DFT results

| crystal | space group | observed | method | result |
|---|---|---|---|---|
| CrPt2In | P4/mmm | - | r²SCAN | lattice constant a 4.123 angstrom; unit-cell edge length c 3.825 angstrom; ρ_calc 14.22 g/cc; average nearest-neighbour interatomic distance 2.812 angstrom; minimum first-shell distance around Cr 2.812 angstrom; distance from chromium to the furthest atom in its first coordination sphere 2.916 angstrom |
| UAs2 (uranium diarsenide) | P4/nmm | a = 3.962, c = 8.134 Å | GGA-PBEsol | lattice constant a 3.909 angstrom; unit-cell edge length c 7.918 angstrom; ρ_calc 10.64 g/cc; average nearest-neighbour interatomic distance 2.803 angstrom |